formula  symmetry  system  method  result
In₇Te  Fm3̄m, No. 225  uniaxially strained by -1.6% along [111]  HSE  theoretical E_gap 0.00 eV
Cu₂ZnCl₄  I4̄2m, No. 121  -  MACE-MPA-0 (machine-learned potential)  volume per atom 23.3 Å3/atom
Sr₂CoB₂O₆  C2/m, No. 12  (001) in-plane biaxial strain of +3%, no out-of-plane cell relaxation  GGA-PBEsol  net magnetic moment μ 0.27 μB per atom
Fe4TiSi3  P4/mmm  +2% biaxial strain in the (001) plane, other dimensions held  HSE  theoretical E_gap 1.05 eV
zinc-blende SnTe  -  -  OFR2  median optical excitation energy 2.605 eV
ordered TaInOBr₀.₅Cl₃.₅  P1, No. 1  -  DFT-LDA  theoretical lowest direct band-gap energy E_dir 1.237 eV
C₁₂H₁₀Cl₂HgN₂O₄  P1̄, No. 2  (001) in-plane biaxial strain of -4.5%, no out-of-plane cell relaxation  HSE06+D3  CBM effective mass 4.39 mₑ
HgPbMn₂Te₄  C2/m, No. 12  at the lattice parameters of HgPbZn₂Te₄  DFT-LDA  DOS near EF (about ±0.2 eV) 0.452 states/eV per atom; near-EF spin polarization 36.70 %; max. atomic spin moment ms 4.218 μB